Simulation summary

The (001) facet of Zn7Ni5La (space group Imm2) was studied in the study of adsorption in HSE06+D4 (starting from r2SCAN's structures), where its ΔE_ads(COOH) at the HSE06-D4 level equals -1.71 eV, its E_ads(COOH) − E_ads(HCOO) (HSE06+D4) equals 1.32 eV and its ΔE_ads(HCOO) at the HSE06-D4 level equals -3.03 eV.
Within the study of adsorption in HSE06+D4 (starting from r2SCAN's structures), the (001) facet of Al2Au3Sr3 (space group Cmcm) is found to have a ΔE_ads(COOH) at the HSE06-D4 level of -2.01 eV, a ΔE_ads(HCOO) at the HSE06-D4 level of -3.27 eV and an E_ads(COOH) − E_ads(HCOO) (HSE06+D4) of 1.263 eV.